{"formula": "Cu₃Se₂", "sg": "R32", "xc": "MACE-MPA-0 (machine-learned potential)", "maximum phonon frequency at Γ (simulation cell) [1/cm]": 184.7}
{"formula": "stannite SnCoAg₂S₄", "case": "(100) in-plane biaxial strain of -0.8%", "xc": "hybrid DFT (HSE06)", "maximum phonon frequency at Γ (simulation cell) [1/cm]": 358.6, "largest single-site spin moment (m_max) [μ_B]": 2.588, "strain energy [meV/atom]": 0.488, "average in-plane stress (tensile positive) [GPa]": -0.417}
{"formula": "AlGa2B6", "sg": "R-3m", "xc": "hybrid DFT (HSE06)", "remark": "doubtful", "maximum phonon frequency at Γ (simulation cell) [1/cm]": 954.6}
{"formula": "SrCaO2", "sg": "P4/mmm", "xc": "DFT (r2SCAN)", "maximum phonon frequency at Γ (simulation cell) [1/cm]": 386.4, "mixing energy relative to SrO and CaO in the Fm3̄m structure [meV/atom]": 54.25}
{"formula": "Sn₃PbSe₄", "sg": "Cmmm", "xc": "DFT (PBEsol)", "maximum phonon frequency at Γ (simulation cell) [1/cm]": 147.5}
{"formula": "Sr₂GeTe₅", "sg": "Cm", "xc": "PET-OMat-S (machine-learned potential)", "maximum phonon frequency at Γ (simulation cell) [1/cm]": 193.1}
{"formula": "SnPb₂MgTe₂S₂", "sg": "P2/m", "xc": "DFT (r2SCAN)", "maximum phonon frequency at Γ (simulation cell) [1/cm]": 235.7}
{"formula": "niobium arsenide", "sg": "I4₁md", "xc": "DFT (r2SCAN)", "maximum phonon frequency at Γ (simulation cell) [1/cm]": 285.3}
{"formula": "CuYO₂", "sg": "C2/m", "xc": "DFT (r2SCAN)", "maximum phonon frequency at Γ (simulation cell) [1/cm]": 679.4}
{"formula": "BaGa2O4", "sg": "Fd-3m", "xc": "DFT (PBEsol)", "maximum phonon frequency at Γ (simulation cell) [1/cm]": 682.1, "VRH Poisson's ratio": 0.430}
{"formula": "ordered Cu₂ZnSi₀.₅Ge₀.₅Se₂.₅S₁.₅", "sg": "P1", "xc": "hybrid DFT (HSE06)", "maximum phonon frequency at Γ (simulation cell) [1/cm]": 488.0, "mixing energy relative to Cu₄Zn₂Si₂Se₅S₃ and Cu₄Zn₂Ge₂Se₅S₃ in the P1 structure [meV/atom]": -1.140}
{"formula": "VHfI₆", "sg": "C2/m", "case": "(0001) in-plane biaxial strain of -0.75%", "xc": "r²SCAN+D3(BJ)", "maximum phonon frequency at Γ (simulation cell) [1/cm]": 211.6, "largest single-site spin moment (m_max) [μ_B]": 2.634, "strain energy [meV/atom]": 0.348, "average in-plane stress (tensile positive) [GPa]": -0.202}
{"formula": "Cs3RbTeHI", "sg": "I4mm", "xc": "hybrid DFT (HSE06)", "maximum phonon frequency at Γ (simulation cell) [1/cm]": 607.7, "mixing energy relative to Cs₄TeHI and Rb₄TeHI in the I4mm structure [meV/atom]": 17.91}
{"formula": "NbScCa₂O₆", "sg": "Fm3̄m", "xc": "DFT (r2SCAN)", "maximum phonon frequency at Γ (simulation cell) [1/cm]": 902.8}
{"formula": "HgCd3O4", "sg": "Pmmm", "case": "on the lattice of MnCd3O4", "xc": "DFT (r2SCAN)", "maximum phonon frequency at Γ (simulation cell) [1/cm]": 472.5}
{"formula": "Sn3GeO8", "sg": "R-3", "xc": "SOGGA", "maximum phonon frequency at Γ (simulation cell) [1/cm]": 669.6, "mixing energy relative to SnO₂ and GeO₂ in the Pa3̄ structure [meV/atom]": 3.572}